Cs2H2Te (C2/c, no. 15) (-1% biaxial strain in the (010) plane) was studied in PBEsol (remark: doubtful), where its hole effective mass (harmonic mean over directions) equals 1.768 m₀.
La2SSe2 (C2/m, no. 12) was studied in r2SCAN, where its hole effective mass (harmonic mean over directions) equals 1.534 m₀.
Within LAK, cesium tin fluoride (R3c, no. 161) is found to have a hole effective mass (harmonic mean over directions) of 1.259 m₀.
Within HSE06+D3, C2H8N2 (P21/c, no. 14) (at 2 GPa) (remark: doubtful) is found to have a hole effective mass (harmonic mean over directions) of 1.093 m₀.
Within HSE06, LaAuO2 (Pnnm, no. 58) (+1.5% biaxial strain in the (010) plane, other dimensions held) (remark: doubtful) is found to have a hole effective mass (harmonic mean over directions) of 0.732 m₀.
CaSbAsO6 (P312, no. 149) was studied in HSE06 (remark: doubtful), where its hole effective mass (harmonic mean over directions) equals 3.753 m₀.
Within r2SCAN+D4, demicheleite-(Br) (bismuth sulfobromide) (Pnma, no. 62) (remark: doubtful) is found to have a hole effective mass (harmonic mean over directions) of 0.967 m₀.
Within r2SCAN, LuCuMgAs2 (P3m1, no. 156) is found to have a hole effective mass (harmonic mean over directions) of 0.223 m₀.
Within PBEsol, SrPbSn2O6 (P42/mcm, no. 132) is found to have a hole effective mass (harmonic mean over directions) of 1.036 m₀ and an energy relative to the ordered I-42m structure of 1.771 meV atom⁻¹.
Within LAK, BaAl2Ti2O8 (P-3, no. 147) is found to have a hole effective mass (harmonic mean over directions) of 3.872 m₀.
Within rVV10, C6Cl2N2S4 (P21/c, no. 14) (remark: doubtful) is found to have a hole effective mass (harmonic mean over directions) of 3.579 m₀.
Within SOGGA, MgLi2SnS4 (P-42m, no. 111) is found to have a hole effective mass (harmonic mean over directions) of 0.690 m₀.
C14H12N2O4 (P-1, no. 2) (+1.6% biaxial strain in the (001) plane) was studied in r2SCAN+D3(BJ) (remark: doubtful: the cell may not be fully relaxed), where its hole effective mass (harmonic mean over directions) equals 4.064 m₀.
Within TASK, Sr3As2 (Immm) is found to have a hole effective mass (harmonic mean over directions) of 0.810 m₀.
Pb2SeBr2 (R-3m) (-2.4% uniaxial strain along [1-100]) was studied in LDA, where its hole effective mass (harmonic mean over directions) equals 0.490 m₀.
NaAg2AlF6 (Fm-3m, no. 225) (at 3 GPa) was studied in LDA, where its hole effective mass (harmonic mean over directions) equals 3.362 m₀.